Computed values

compound  space group  case  method  remark  result  experimental value
TaNbInC  P-6m2  -  PET-OMat-S (machine-learned potential)  -  lowest zone-centre optic mode frequency (negative when imaginary) 59.14 cm⁻¹  -
ZnO  I4/m  (110) surface, 5.8 Å film  vdW-DF2  -  VBM depth below vacuum 6.20 eV  ZnO (P63mc): ionisation energy = 7.4 eV
Hf5Te4  I4/m  -  HSE12s  -  density of electronic states g(E) within roughly 0.4 eV on either side of the Fermi level 0.474 states/eV per atom  -
NiCo2Se4  C2/m  (010) surface, 3.5 Å film  optPBE-vdW  -  calculated band-gap energy 0.00 eV  -
FeCo3Pd3  Imm2  -  hybrid DFT (HSE06)  -  total magnetic moment per atom 1.46 μB per atom  -
Cr2Rh5 (001) surface  C2/c  13.5 Å thick layer  MACE-MPA-0 (machine-learned potential)  -  surface energy σ 2.48 J/m²  -
TiZnGa  P-6m2  (11-20) surface, 4.2 Å film  rev-vdW-DF2  -  density of electronic states g(E) within roughly 0.2 eV on either side of the Fermi level 1.292 states/eV per atom  -
Hf3TiZn  Cmcm  -  BEEF-vdW  -  density of electronic states g(E) within roughly 0.4 eV on either side of the Fermi level 1.141 states/eV per atom  -
CsCl-type PdIn  -  Sb_In, 1 out of 16  MACE-MPA-0 (machine-learned potential)  -  substitutional energy 0.61 eV  -
TaMnCo2  Fm-3m  -  MACE-MPA-0 (machine-learned potential)  -  arithmetic mean of the Voigt and Reuss shear moduli 60.80 GPa; Young's modulus (Voigt–Reuss–Hill average) 165.8 GPa; elastic modulus C11 229.1 GPa; elastic modulus C12 188.4 GPa; elastic modulus C44 121.3 GPa; Voigt-Reuss-Hill Poisson ratio ν_VRH 0.363  -
rock-salt chromium mononitride (001) surface  Fm-3m  4.1 Å thick layer  LDA (VWN)  not the ground state; doubtful  density of electronic states g(E) within roughly 0.2 eV on either side of the Fermi level 0.902 states/eV per atom; maximum site-projected spin moment 0.000 μB  -
Cu2ZnSnS4  Pmn21  I substituting for S (site 3 of 3), 1 in 16  hybrid DFT (HSE06)  doubtful: the cell isn't fully relaxed  substitutional energy 1.50 eV  -